formula	symmetry	system	functional	remark	result	experimental value
Ti2Ir3Rh3	P-6m2	neutral Ti vacancy (site 1 of 2), 24-atom cell, from the pure elements	DFT-HSE06	doubtful: it includes the strain energy of another functional's geometry	formation energy 5.18 eV	-
Cu2NiO3	Pmmn	(010) surface, 4.7 Å film	HSEsol	not the ground state; doubtful	magnetization M 0.53 μB/atom	-
WZ GaAs	-	-	HISS	-	theoretical widest DOS gap near the Fermi level EF 1.758 eV; theoretical electronic gap between occupied and empty levels 1.758 eV	GaAs (F-43m): band gap 1.4 eV (300 K)
SrZnSb2	P4/nmm	substitutional Ca on the Sr site, 1 in 8	r2SCAN+SOC	doubtful: it includes the strain energy of another functional's geometry	substitutional energy 0.33 eV	-
Ba5SrS3I6	Cm	-	HSE06+D3	-	average distance between Sr and its 6 nearest neighbours 3.196 Å; average distance between Ba and its 6 nearest neighbours 3.319 Å	-
Ta4Mo3	I4/mmm	neutral Mo vacancy (site 2 of 2), 35-atom cell, Mo-rich	DFT-PBEsol	-	formation energy 3.30 eV	-
Zr4AsN2S	P-6m2	-	DFT-PBEsol	-	formation energy -1.67 eV per atom	-
Hf3Se2	I4/mmm	-	HSE06+D3(BJ)	doubtful: it includes the strain energy of another functional's geometry	formation energy -1.13 eV per atom	-
Sr2ZnP2	Ibam	-	MACE-MPA-0 (machine-learned potential)	-	formation energy -0.94 eV per atom	-
Mn3Fe2Co2	R3m	(11-20) surface, 3.6 Å film	DFT-HSE06	-	magnetization M 3.08 μB/atom	-
Ca5Pd2	P-1	substitutional Ti on the Ca site (4-fold site), 1 in 20	DFT-r2SCAN	-	substitutional energy 1.34 eV	-
Sr2Pd5Au5	Pmmm	-	DFT-r2SCAN	-	cell length a 4.476 Å; unit-cell edge length b 5.540 Å; unit-cell edge length c 9.648 Å	-
Ru3Sn7	Im-3m	In substituting for Sn (7-fold site), 1 in 28	DFT-r2SCAN	doubtful	substitutional energy 0.44 eV	-
TiMo2RuN4	P-3m1	(11-20) surface, 7.1 Å film	DFT-HSE06	-	work function 4.21 eV	-
BaGa2Te4	Cccm	-	GLLB-SC	-	hole eff. mass (directional harmonic avg.) 0.526 m0	-
Ba2HgSbBi	Cmc21	Ge substituting for Sb, 1 in 6	r2SCAN+rVV10	doubtful: it includes the strain energy of another functional's geometry	substitutional energy 1.52 eV	-
In2AlGa3P6	Cm	-	DFT-HSE06	doubtful: it includes the strain energy of another functional's geometry	enthalpy of mixing ΔH_mix from the C2/m end members InGa2P3 and InAl2P3 -1.382 meV atom⁻¹	-
MgIn2Po4	I-4	-	DFT-r2SCAN	-	cell length a 6.483 Å; unit-cell edge length c 12.93 Å	-
Zr2Ti3Ge4	P21/c	(010) surface, 3.4 Å film	HSEsol	-	theoretical band-gap energy 0.00 eV	-
Cr5Ir	P4/mmm	neutral Ir vacancy, 24-atom cell, Cr-rich	SCAN+rVV10	doubtful: it includes the strain energy of another functional's geometry	formation energy 1.90 eV	-
ZrAg3S4	P-43m	neutral Ag vacancy, 32-atom cell	rSCAN	-	mean density of states in a window of roughly ±0.4 eV centred on EF 0.686 states/eV per atom	-
MnGaGe	I4/mmm	-	DFT-r2SCAN	-	cell length a 4.008 Å; unit-cell edge length c 11.78 Å	-
Ge3Se5O	P1	-	DFT-r2SCAN	-	electron band mass 0.62 m0	-
Zr4CN3	P4/mmm	-	DFT-r2SCAN	-	average volume per atom 12.3 Å^3/atom	-